Simulation summary

Crystal & Space group & Method & Result \\
\hline
Ta3Ru3GeSi2 & P-62m & GGA-PBEsol & electronic density of states near the Fermi level (within about 0.2 eV) 0.646 states/eV per atom; Hill shear modulus 109.6 GPa; isotropic Young's modulus in the Voigt–Reuss–Hill (VRH) scheme 287.6 GPa; stiffness matrix element C11 410.1 GPa; stiffness matrix element C12 178.2 GPa; stiffness matrix element C13 193.8 GPa \\
Li3AcAs2 & P-3m1 & MS0 & m_h* (harmonic average over directions) 0.369 m0 \\